Simulation summary

formula; space group; case; functional; remark; result; expt.
ZrHf; R3̄m; -; SCAN; -; formation energy 0.07 eV/atom; -
GeBiSb3S7; P3m1; at 0.5 GPa; rVV10; -; change in volume -1.230 %; -
3C-SiC; F-43m; +0.75% biaxial strain in the (110) plane; GFN1-xTB (tight binding); -; "energy relative to the unstrained cell 1.813 meV/atom; mean in-plane stress, positive in tension 3.410 GPa"; -
HfVO4; P-4m2; -; RPBE; -; formation energy -2.63 eV/atom; -
iron sulfarsenide; P2₁/c; -3% biaxial strain in the (100) plane; LDA; -; theoretical band gap 0.76 eV; unstrained FeAsS (P21/c): band gap = 0.78 eV
GeSiC₂; P3m1; P3m1 order with 25% unlike pairs; GFN1-xTB (tight binding); -; volume 11.8 Å³/atom; -
Cd₃SrO₄; Pm3̄m; -; LDA+U; doubtful; density of states within about 0.2 eV of the Fermi level 0.034 states/eV per atom; -
BFN; P4/mmm; -0.8% biaxial strain in the (110) plane; AM05; -; net magnetic moment 0.38 μB/atom; -